Formula  Case  Functional  Remark  Result
amorphous InGaZnO_x (In/Ga/Zn molar ratio 5/1/6)  Zn atom (bonded to 4 O at 1.91 to 2.14 Å), quenched sample no. 4, free of defects  DFT-r2SCAN  such values missed their lab check; a learned potential made the glass  QCC C_Q for Zn-67 27.9 MHz; quadrupolar asymmetry parameter η_Q 0.67
amorphous In-Ga-Zn oxide (In:Ga:Zn = 1:1:4)  Zn atom (bonded to 4 O; 2.79 Å from the defect) at an O vacancy (charge +2; the missing O was bonded to 4 Zn; nearest metals Zn at 2.0 Å, Zn at 2.1 Å, Zn at 2.2 Å, Zn at 2.8 Å and Zn at 3.3 Å)  LAK on r²SCAN geometries  such values missed their lab check; a learned potential made the glass  QCC C_Q for Zn-67 17.7 MHz
amorphous InGaZnO_x (In/Ga/Zn molar ratio 2/1/3)  Zn atom (bonded to 4 O; 3.21 Å from the defect) at an O vacancy (charge 0; the missing O was bonded to 1 In, 1 Ga and 2 Zn; nearest metals Ga at 1.7 Å, In at 1.9 Å, Zn at 2.0 Å, Zn at 2.6 Å and Ga at 2.8 Å)  LAK on r²SCAN geometries  such values missed their lab check; a learned potential made the glass; it may ionize in a larger cell  QCC C_Q for Zn-67 18.4 MHz
InGaZnO₄ in the amorphous phase  Zn atom (bonded to 4 O; to 5 O without the defect; 2.42 Å from the defect) at an O vacancy holding one H (charge -1; as H on metal; the missing O was bonded to 1 In, 1 Ga and 2 Zn; nearest metals Ga at 1.7 Å, Zn at 2.0 Å, Zn at 2.4 Å, In at 3.1 Å and Ga at 3.2 Å)  HSE06 on r²SCAN geometries  such values missed their lab check; a learned potential made the glass; it may ionize in a larger cell; metals trap two of the electrons, and in HSE06 such forms are almost never as stable as charge +1  QCC C_Q for Zn-67 30.4 MHz
amorphous Ga-Zn oxide (Ga:Zn = 1:5)  Zn atom (bonded to 4 O at 1.89 to 2.06 Å), defect-free, quenched sample 1  r²SCAN with semicore states  such values missed their lab check; a learned potential made the glass  QCC C_Q for Zn-67 -27.3 MHz
amorphous InGaZnO_x (In/Ga/Zn molar ratio 3/2/1)  Zn atom (bonded to 5 O; 3.98 Å from the defect) at an O vacancy holding one H (charge -1; as H on metal; the missing O was bonded to 3 In and 1 Ga; nearest metals Ga at 1.6 Å, In at 1.7 Å, In at 2.3 Å, In at 2.5 Å and Ga at 3.7 Å)  HSE06 on r²SCAN geometries  such values missed their lab check; a learned potential made the glass; it may ionize in a larger cell; metals trap two of the electrons, and in HSE06 such forms are almost never as stable as charge +1  QCC C_Q for Zn-67 -25.0 MHz
amorphous In-Ga-Zn oxide (In:Ga:Zn = 1:1:2)  Zn atom (bonded to 4 O at 1.95 to 2.08 Å), defect-free, quenched sample 6  r²SCAN with semicore states  such values missed their lab check; a learned potential made the glass  QCC C_Q for Zn-67 18.2 MHz
In-Zn-O in the amorphous phase (In:Zn at. ratio 1:1)  Zn atom (bonded to 5 O; 3.79 Å from the defect) at an O vacancy holding two H (charge +2; as one H on metal and a hydroxyl; the missing O was bonded to 3 In and 1 Zn; nearest metals Zn at 1.9 Å, In at 2.2 Å, In at 2.2 Å, In at 2.7 Å and Zn at 3.3 Å)  LAK on r²SCAN geometries  such values missed their lab check; a learned potential made the glass; the structure isn't a minimum in HSE06  QCC C_Q for Zn-67 -16.9 MHz
In-Zn-O in the amorphous phase (In:Zn at. ratio 1:3)  Zn atom (neighbours O at 1.97, 2.02 and 2.07 Å; H at 1.61 Å; nearest metal Zn at 2.90 Å; 1.61 Å from the defect) at interstitial H (charge -1; as H on metal; nearest metals Zn at 1.6 Å, Zn at 1.9 Å, In at 2.9 Å, Zn at 3.0 Å and Zn at 3.0 Å)  DFT-r2SCAN  such values missed their lab check; a learned potential made the glass; usually not the lowest form at this charge  QCC C_Q for Zn-67 -15.2 MHz; quadrupolar asymmetry parameter η_Q 0.42
amorphous In-Ga-Zn oxide (In:Ga:Zn = 3:1:2)  Zn atom (bonded to 4 O at 1.91 to 2.00 Å) (the lower in coupling of 2 such), defect-free, quenched sample 1  LAK on r²SCAN geometries  such values missed their lab check; a learned potential made the glass  QCC C_Q for Zn-67 14.6 MHz
amorphous InGaZnO_x (In/Ga/Zn molar ratio 2/1/1)  Zn atom (bonded to 4 O at 1.89 to 2.16 Å), quenched sample no. 1, free of defects  r²SCAN with semicore states  such values missed their lab check; a learned potential made the glass  QCC C_Q for Zn-67 49.5 MHz
amorphous In-Ga-Zn oxide (In:Ga:Zn = 2:2:1)  Zn atom (bonded to 4 O at 1.88 to 2.13 Å), defect-free, quenched sample 6  DFT-r2SCAN  such values missed their lab check; a learned potential made the glass; the sign means little, as η is near 1  QCC C_Q for Zn-67 -22.2 MHz; quadrupolar asymmetry parameter η_Q 0.99
amorphous InGaZnO_x (In/Ga/Zn molar ratio 4/2/3)  Zn atom (bonded to 4 O; 3.61 Å from the defect) at an O vacancy (charge 0; the missing O was bonded to 2 In and 1 Ga; nearest metals Ga at 1.6 Å, In at 1.8 Å, In at 1.9 Å, In at 3.1 Å and Ga at 3.3 Å)  DFT-r2SCAN  such values missed their lab check; a learned potential made the glass  QCC C_Q for Zn-67 -18.6 MHz; quadrupolar asymmetry parameter η_Q 0.81
amorphous InGaZnO_x (In/Ga/Zn molar ratio 3/1/1)  Zn atom (bonded to 4 O; 3.74 Å from the defect) at an O vacancy (charge 0; the missing O was bonded to 2 In and 1 Zn; nearest metals In at 1.3 Å, In at 2.2 Å, Zn at 2.8 Å, Ga at 3.2 Å and In at 3.5 Å)  DFT-r2SCAN  such values missed their lab check; a learned potential made the glass; includes a lasting rearrangement of the glass  QCC C_Q for Zn-67 26.9 MHz; quadrupolar asymmetry parameter η_Q 0.49
amorphous InGaZnO_x (In/Ga/Zn molar ratio 5/1/3)  Zn atom (bonded to 4 O; 3.92 Å from the defect) at an O vacancy (charge 0; the missing O was bonded to 2 In, 1 Ga and 1 Zn; nearest metals Ga at 1.7 Å, Zn at 1.7 Å, In at 2.5 Å, In at 3.0 Å and Ga at 3.5 Å)  HSE06 on r²SCAN geometries  such values missed their lab check; a learned potential made the glass  QCC C_Q for Zn-67 21.2 MHz
amorphous In-Ga-Zn oxide (In:Ga:Zn = 2:1:2)  Zn atom (bonded to 4 O; 3.10 Å from the defect) at an O vacancy holding one H (charge +1; as H on metal; the missing O was bonded to 2 In and 2 Zn; nearest metals In at 2.1 Å, In at 2.3 Å, Zn at 2.5 Å, Zn at 3.1 Å and In at 3.7 Å)  DFT-r2SCAN  such values missed their lab check; a learned potential made the glass  QCC C_Q for Zn-67 25.9 MHz; quadrupolar asymmetry parameter η_Q 0.75
amorphous Ga-Zn oxide (Ga:Zn = 2:1)  Zn atom (bonded to 3 O; to 4 O without the defect; 1.53 Å from the defect) at an O vacancy holding one H (charge -1; as H on metal; the missing O was bonded to 2 Ga and 1 Zn; nearest metals Ga at 1.4 Å, Zn at 1.5 Å, Ga at 2.1 Å, Zn at 3.1 Å and Ga at 3.3 Å)  DFT-r2SCAN  such values missed their lab check; a learned potential made the glass; metals trap two of the electrons, and in HSE06 such forms are almost never as stable as charge +1  QCC C_Q for Zn-67 15.4 MHz; quadrupolar asymmetry parameter η_Q 0.52
In-Zn-O in the amorphous phase (In:Zn at. ratio 1:2)  Zn atom (bonded to 4 O at 1.91 to 1.98 Å), quenched sample no. 1, free of defects  HSE06 on r²SCAN geometries  such values missed their lab check; a learned potential made the glass  QCC C_Q for Zn-67 13.6 MHz
amorphous InGaZnO_x (In/Ga/Zn molar ratio 1/3/2)  Zn atom (bonded to 5 O; 3.38 Å from the defect) at interstitial H (charge -1; as H on metal; nearest metals Ga at 1.6 Å, Zn at 2.0 Å, Ga at 2.6 Å, Ga at 2.9 Å and Ga at 3.0 Å)  DFT-r2SCAN  such values missed their lab check; a learned potential made the glass; usually not the lowest form at this charge  QCC C_Q for Zn-67 28.0 MHz; quadrupolar asymmetry parameter η_Q 0.34
amorphous In-Ga-Zn oxide (In:Ga:Zn = 1:3:6)  Zn atom (bonded to 4 O at 1.95 to 2.07 Å), defect-free, quenched sample 3  HSE06 on r²SCAN geometries  such values missed their lab check; a learned potential made the glass  QCC C_Q for Zn-67 28.1 MHz
In-Zn-O in the amorphous phase (In:Zn at. ratio 1:5)  Zn atom (bonded to 4 O; 3.43 Å from the defect) (the higher in coupling of 2 such) at an O vacancy holding two H (charge 0; as two H on metals; the missing O was bonded to 3 In; nearest metals In at 2.0 Å, In at 2.3 Å, In at 2.8 Å, Zn at 3.5 Å and Zn at 3.6 Å)  LAK on r²SCAN geometries  such values missed their lab check; a learned potential made the glass  QCC C_Q for Zn-67 34.1 MHz